First-principles data

LAK gives the (100) surface of monoclinic ordered Ge₀.₅Si₀.₅O₂ (C2) (4.2 Å thick film) an ionization potential of 8.56 eV.
r²SCAN gives a sheet of SnGeSb4Te8 (Cm) (1 layer) (remark: doubtful) an ionization potential of 5.08 eV.